DFT results

With DFT (PBEsol), we obtain for intergranular diffusion of Mo along the Σ5 (210)[001] symmetrical tilt boundary in fcc Rh (remark: the same calculation in r2SCAN missed its lab check) an activation energy for diffusion along [001] (including any defect formation energy) of 2.33 eV, an activation energy for diffusion along [1-20] (including any defect formation energy) of 2.60 eV, a change in diffusion activation energy from bulk to boundary (direction of lowest activation energy) of -1.90 eV and a Qgb,min − Q_bulk + E_seg of -1.97 eV.